With PBE+U, we obtain for SrPbV2O6 (space group Amm2) a unit-cell parameter a of 3.828 angstrom, a b of 7.606 angstrom and a c of 9.611 angstrom. With GGA-PBEsol, we obtain for Sc<sub>2</sub>GaAlO<sub>6</sub> (space group Cm) (+0.75% strain applied along the [100] axis) a strain-induced change in total energy of 0.196 meV/atom and a uniaxial tensile stress (negative in compression) of 0.986 GPa. With PET-OMAD-S (machine-learned potential), we obtain for Ge<sub>5</sub>Si<sub>7</sub> (space group P3m1) (+2% strain applied along the [1-100] axis) a strain-induced change in total energy of 3.280 meV/atom and a uniaxial tensile stress (negative in compression) of 2.477 GPa. With GGA-PBEsol, we obtain for K<sub>2</sub>AgInF<sub>6</sub> (space group Fm-3m) (remark: without LO-TO splitting) a maximum zone-center phonon frequency (no LO-TO splitting) of 502 cm-1.